Simulation summary

Task: estimate the DFT (r2SCAN) result for calcium rhodium carbide (Ca3RhC4) (Immm).
Answer: rms Fermi velocity 3.87 10⁵ m/s, plasma frequency along the a axis 3.27 eV, intraband plasma frequency for b-axis polarisation 4.97 eV and ω_p (E ∥ c) 1.42 eV

Task: estimate the DFT (r2SCAN) result for rock-salt LaBi (non-spin-polarized).
Answer: mean atomic volume 37 Å^3/atom

Q: What does revTPSS give for tantalum vanadium silicide (Ta2V3Si) (P63/mmc)?
A: The formation energy per atom is -0.4 eV/atom.

Q: What does AMSET without the carriers' screening of phonons (r2SCAN's bands fitted to HSE06's, with spin-orbit coupling) give for rubidium telluride (Rb2Te2) (P-62m)?
A: The polar optical phonon (POP) fraction of intrinsic electron scattering at room temperature is 93 %, the ratio of the maximum n-type power factor along the best axis to the worst-axis power factor at the same carrier concentration (AMSET, 300 K) is 1000, the (S²σ)_max along the best-performing axis (n-type, T = 300 K, AMSET) is 33.0 μW/(cm K²), the electron conductivity σ_n at room temperature (10¹⁹ electrons/cm³, AMSET) is 42 S/cm and the μ_e (n = 10¹⁹ cm⁻³, 300 K, AMSET) is 26 cm²/Vs.